DFT results

the aqueous equilibrium [Fe(H2O)6]²⁺ + C2H4NO2⁻ ⇌ [Fe(C2H4NO2)(H2O)4]⁺ + 2 H2O, ligand, in any protonation state: glycinate
functional: r²SCAN-D4/SMD//B3LYP-D4 with 12 explicit outer waters
remark: the same calculation in ωB97M-V/SMD missed its lab check; the method's mean absolute error on like measurements is 1.9 log units
log10 of the binding constant at 25 °C: 4.5

aqueous equilibrium [Au(H2O)2]⁺ + C3H2O4²⁻ ⇌ [Au(C3H3O4)(OH)]⁻ + H2O, ligand, in any protonation state: malonate
functional: ωB97M-V/SMD//B3LYP-D4 with no outer waters
remark: this method missed its lab check; the method's mean absolute error on like measurements is 8.1 log units
log10 of the binding constant at 25 °C: 12.9
standard Gibbs energy of reaction at 25 °C: -73.6 kJ/mol

aqueous 1:1 reaction of [Ru(H2O)6]³⁺ with the H2P2O7²⁻ anion yielding [Ru(H2P2O7)(H2O)5]⁺ plus H2O, ligand, in any protonation state: pyrophosphate
functional: PBE0-D3(BJ)/SMD//B3LYP-D4 with 12 explicit outer waters
remark: the same calculation in ωB97M-V/SMD missed its lab check; the method's mean absolute error on like measurements is 2.2 log units
log10 of the binding constant at 25 °C: 5.5

[Ru(H2O)6]³⁺ + CH3O3S⁻ ⇌ [Ru(CH3O3S)(H2O)5]²⁺ + H2O in water, ligand, in any protonation state: methanesulfonate
functional: ωB97M-V/SMD//B3LYP-D4 with 12 explicit outer waters
remark: this method missed its lab check; the method's mean absolute error on like measurements is 1.8 log units
log10 of the binding constant at 25 °C: 0.6
standard Gibbs energy of reaction at 25 °C: -3.3 kJ/mol

[Al(H2O)6]³⁺ + NO2⁻ ⇌ [Al(NO2)(H2O)5]²⁺ + H2O in water, ligand, in any protonation state: nitrite
functional: LC-ωPBE-D3(BJ)/SMD//B3LYP-D4 with no outer waters
remark: the same calculation in ωB97M-V/SMD missed its lab check; the method's mean absolute error on like measurements is 8.8 log units
log10 of the binding constant at 25 °C: 6.6

aqueous equilibrium [Y(H2O)8]³⁺ + C2H4O7P2⁴⁻ ⇌ [Y(C2H5O7P2)(OH)(H2O)6]⁻ + H2O, ligand, in any protonation state: 1-hydroxyethane-1,1-diphosphonate
functional: ωB97M-V/C-PCM//B3LYP-D4 with no outer waters
remark: the same calculation in ωB97M-V/SMD missed its lab check
log10 of the binding constant at 25 °C: 52.0

the aqueous equilibrium [Ru(H2O)6]³⁺ + C6H4O2²⁻ ⇌ [Ru(C6H4O2)(H2O)4]⁺ + 2 H2O, ligand, in any protonation state: catecholate
functional: r²SCAN-D4/SMD//B3LYP-D4 with no outer waters
remark: the same calculation in ωB97M-V/SMD missed its lab check; the method's mean absolute error on like measurements is 8.8 log units
log10 of the binding constant at 25 °C: 49.6

the aqueous equilibrium [Mn(H2O)6]²⁺ + C2H8N2 ⇌ [Mn(C2H8N2)(H2O)4]²⁺ + 2 H2O, ligand, in any protonation state: ethylenediamine
functional: r²SCAN-D4/SMD//B3LYP-D4 with 12 explicit outer waters
remark: the same calculation in ωB97M-V/SMD missed its lab check; the method's mean absolute error on like measurements is 1.9 log units; a structure keeps a stray imaginary mode
log10 of the binding constant at 25 °C: 6.1

[Fe(H2O)6]²⁺ + C2H8N2 = [Fe(C2H8N2)(H2O)4]²⁺ + 2 H2O (aqueous), ligand, in any protonation state: ethylenediamine
functional: ωB97M-V/SMD//B3LYP-D4 with no outer waters
remark: this method missed its lab check; the method's mean absolute error on like measurements is 8.1 log units
log10 of the binding constant at 25 °C: 10.2
standard Gibbs energy of reaction at 25 °C: -58.0 kJ/mol

ligand exchange [Cd(H2O)7]²⁺ + C3H3N2⁻ ⇄ [Cd(C3H4N2)(OH)(H2O)4]⁺ + 2 H2O in aqueous medium, ligand, in any protonation state: imidazole
functional: ωB97M-V/SMD//B3LYP-D4 with 12 explicit outer waters plus a DLPNO-CCSD(T) correction found without them
remark: the same calculation in ωB97M-V/SMD missed its lab check; the method's mean absolute error on like measurements is 2.3 log units
log10 of the binding constant at 25 °C: 11.9

the aqueous equilibrium [Zn(H2O)6]²⁺ + C3H3N2⁻ ⇌ [Zn(C3H4N2)(OH)(H2O)3]⁺ + 2 H2O, ligand, in any protonation state: pyrazole
functional: ωB97M-V/SMD//B3LYP-D4 with no outer waters
remark: this method missed its lab check; the method's mean absolute error on like measurements is 8.1 log units
log10 of the binding constant at 25 °C: 13.4
standard Gibbs energy of reaction at 25 °C: -76.4 kJ/mol

formation of [PdCl3(H2O)]⁻ from [PdCl2(H2O)2] and Cl⁻ in water with release of H2O
functional: ωB97M-V/SMD//B3LYP-D4 with no outer waters
remark: this method missed its lab check; the method's mean absolute error on like measurements is 8.1 log units
log10 of the binding constant at 25 °C: 9.7
standard Gibbs energy of reaction at 25 °C: -55.2 kJ/mol

formation of [Ru(CH2N5)(H2O)5]⁺ from [Ru(H2O)6]²⁺ and CH2N5⁻ with release of H2O in aqueous solution, ligand, in any protonation state: 5-aminotetrazolate
functional: r²SCAN-D4/SMD//B3LYP-D4 with no outer waters
remark: the same calculation in ωB97M-V/SMD missed its lab check; the method's mean absolute error on like measurements is 8.8 log units
log10 of the binding constant at 25 °C: 17.3

[Ru(H2O)6]³⁺ + CH2N5⁻ ⇌ [Ru(CH3N5)(OH)(H2O)4]²⁺ + H2O in water, ligand, in any protonation state: 5-aminotetrazolate
functional: r²SCAN-D4/SMD//B3LYP-D4 with no outer waters
remark: the same calculation in ωB97M-V/SMD missed its lab check; the method's mean absolute error on like measurements is 8.8 log units
log10 of the binding constant at 25 °C: 25.7

aqueous equilibrium [Ag(NH3)3]⁺ + NH3 ⇌ [Ag(NH3)4]⁺
functional: PBE0-D3(BJ)/SMD//B3LYP-D4 with 12 explicit outer waters
remark: the same calculation in ωB97M-V/SMD missed its lab check; the method's mean absolute error on like measurements is 2.2 log units; a species often fell apart among outer waters
log10 of the binding constant at 25 °C: -1.6

[Ru(H2O)6]³⁺ + H2NSO3⁻ ⇌ [Ru(H2NSO3)(H2O)5]²⁺ + H2O in water, ligand, in any protonation state: sulfamate
functional: ωB97M-V/C-PCM//B3LYP-D4 with no outer waters
remark: the same calculation in ωB97M-V/SMD missed its lab check
log10 of the binding constant at 25 °C: 16.1